DFT results

Q: What does r²SCAN give for monoclinic HfNTa (C2/m, #12)?
A: The elastic tensor component C46 is 19.0 GPa.

Q: What does r²SCAN give for hexagonal GaMgSm (P6̄2m, #189)?
A: The elastic tensor component C11 is 114 GPa, the elastic tensor component C12 is 28.9 GPa, the elastic tensor component C13 is 39.9 GPa, the elastic tensor component C33 is 111 GPa and the elastic tensor component C44 is 64.0 GPa.

Task: estimate the r²SCAN+rVV10 result for Y4SiTe2Se (P2/m).
Answer: elastic tensor component C44 60.3 GPa, elastic tensor component C55 58.5 GPa, elastic tensor component C66 46.4 GPa, elastic tensor component C15 -20.7 GPa, elastic tensor component C25 21.3 GPa and elastic tensor component C35 0.3 GPa

Task: estimate the r²SCAN+rVV10 result for CIPS (CIPS) (Cc, #9).
Answer: elastic tensor component C46 1.4 GPa

Task: estimate the r²SCAN+U result for triclinic K₂Ni(H₂P₂O₇)₂·2H₂O (P1̄, #2).
Answer: elastic tensor component C44 13.4 GPa, elastic tensor component C55 8.4 GPa, elastic tensor component C66 9.6 GPa, elastic tensor component C14 0.4 GPa, elastic tensor component C15 3.0 GPa and elastic tensor component C16 6.7 GPa

Task: estimate the r²SCAN result for triclinic O₉P₃Pd (P1̄, #2).
Answer: elastic tensor component C45 0.5 GPa, elastic tensor component C46 0.4 GPa and elastic tensor component C56 -5.5 GPa

Q: What does r²SCAN give for monoclinic CuIn₂La₈ (C2/m, #12)?
A: The elastic tensor component C11 is 51.4 GPa, the elastic tensor component C12 is 28.5 GPa, the elastic tensor component C13 is 26.4 GPa, the elastic tensor component C22 is 68.4 GPa, the elastic tensor component C23 is 28.9 GPa and the elastic tensor component C33 is 62.1 GPa.

Task: estimate the r²SCAN result for triclinic sodium orthostannate (P1̄, #2).
Answer: elastic tensor component C44 21.6 GPa, elastic tensor component C55 24.8 GPa, elastic tensor component C66 30.7 GPa, elastic tensor component C14 2.9 GPa, elastic tensor component C15 4.5 GPa and elastic tensor component C16 -2.6 GPa

Q: What does r²SCAN give for orthorhombic FeIr₅ (Amm2, #38)?
A: The elastic tensor component C11 is 589 GPa, the elastic tensor component C12 is 206 GPa, the elastic tensor component C13 is 218 GPa, the elastic tensor component C22 is 580 GPa, the elastic tensor component C23 is 203 GPa and the elastic tensor component C33 is 553 GPa.

Task: estimate the r²SCAN result for Ru4Si3 (Pnma).
Answer: elastic tensor component C44 134 GPa, elastic tensor component C55 133 GPa and elastic tensor component C66 159 GPa

Q: What does r²SCAN+U give for monoclinic Co₄O₁₃Sr₆ (C2/m, #12)?
A: The elastic tensor component C44 is 35.9 GPa, the elastic tensor component C55 is 61.7 GPa, the elastic tensor component C66 is 55.8 GPa, the elastic tensor component C15 is 0.9 GPa, the elastic tensor component C25 is 0.4 GPa and the elastic tensor component C35 is -2.1 GPa.

Task: estimate the r²SCAN+rVV10 result for Ba2AlSbSe5 (Cmc21).
Answer: elastic tensor component C44 16.6 GPa, elastic tensor component C55 31.0 GPa and elastic tensor component C66 23.0 GPa

Q: What does r²SCAN give for Ta4NbC4 (I4/m)?
A: The elastic tensor component C11 is 549 GPa, the elastic tensor component C12 is 167 GPa, the elastic tensor component C13 is 120 GPa, the elastic tensor component C33 is 630 GPa, the elastic tensor component C44 is 150 GPa and the elastic tensor component C66 is 184 GPa.

Q: What does r²SCAN give for rhombohedral Au₆GaZn₈ (R3̄, #148)?
A: The elastic tensor component C15 is 8.5 GPa.

Task: estimate the r²SCAN result for Y3Ru2Al9 (Immm).
Answer: elastic tensor component C44 69.3 GPa, elastic tensor component C55 88.0 GPa and elastic tensor component C66 83.6 GPa

Task: estimate the r²SCAN result for triclinic Bi₄O₁₁V₂ (P1, #1).
Answer: elastic tensor component C11 63.2 GPa, elastic tensor component C12 14.6 GPa, elastic tensor component C13 22.4 GPa, elastic tensor component C22 58.5 GPa, elastic tensor component C23 14.1 GPa and elastic tensor component C33 43.4 GPa